Computed values

r2SCAN+rVV10 run on OH on F-terminated Si(111), all top-layer Si dangling bonds capped by F, undissociated, 0.87 molecules/nm² (remark: an idealized termination; a bond of the surface opens) finished: shortest bond length between an O atom of the adsorbate and an Si atom of the surface = 1.65 Å, largest change in O-H bond length on adsorption = -0.007 Å
rev-vdW-DF2 run on H2O adsorbed on Ni/Si-terminated NiSi(111) precovered with 13.0 O per nm², 1.16 nm² cell (remark: the surface itself rearranges; the layer rearranges into a lower form than its reference; the layer has a lower arrangement that the search missed; may include a further rebuilding of the surface) finished: closest O(ads)–Si(surf) contact = 1.81 Å, longest O-H bond length in the adsorbate = 1.03 Å
rev-vdW-DF2 run on MoO2Cl2 adsorbed on Si-terminated Mo3Si(110) precovered with 16.3 O per nm², A = 1.35 nm² (remark: the surface itself rearranges; the layer rearranges into a higher form than its reference, and a lower one may exist; an adsorbed state may be short-lived; it may split as it lands; the layer has a lower arrangement that the search missed; the search may have missed a lower arrangement of the layer; may include a further rebuilding of the surface) finished: closest O(ads)–Si(surf) contact = 1.63 Å, adsorbate Mo–Cl bond length = 2.23 Å, longest Mo-O bond length in the adsorbate = 1.89 Å